Pt3AuAs8 in R-3
functional: DFT-PBEsol
DOS within ~0.4 eV of EF: 0.310 states/eV per atom

USSe in Pnma, #62, under uniaxial strain of +1.5% in the [100] direction
functional: DFT-PBEsol
DOS within ~0.4 eV of EF: 1.930 states/eV per atom
spin polarisation in the vicinity of the Fermi level: 91.90 %
largest atomic spin magnetic moment: 1.795 μ_B
strain energy: 1.499 meV atom⁻¹
σ_uniaxial (tensile > 0): 1.447 GPa

WTiTa2O8 in Cm, #8, lattice fixed to that of WTiV2O8
functional: DFT-r2SCAN
DOS within ~0.4 eV of EF: 0.174 states/eV per atom

Ni7PtSn8 in P-3m1, #164
functional: HISS
DOS within ~0.4 eV of EF: 0.322 states/eV per atom

InB7N8 in Imm2, #44
functional: vdW-DF-cx
DOS within ~0.4 eV of EF: 0.043 states/eV per atom

Nb2MoWPt2Al10 in Fmm2, #42, under an applied pressure of 7.5 GPa
functional: DFT-r2SCAN
DOS within ~0.4 eV of EF: 0.399 states/eV per atom

Cu2HgSnSe4 in Pmm2, #25
functional: DFT-PBEsol
DOS within ~0.4 eV of EF: 0.195 states/eV per atom
energy relative to the ordered I-42m structure: 26.27 meV atom⁻¹

Fe12GaGe3 in Imm2, #44, ferromagnetic
functional: DFT-PBEsol
DOS within ~0.4 eV of EF: 0.828 states/eV per atom
spin polarisation in the vicinity of the Fermi level: -18.07 %
largest atomic spin magnetic moment: 2.094 μ_B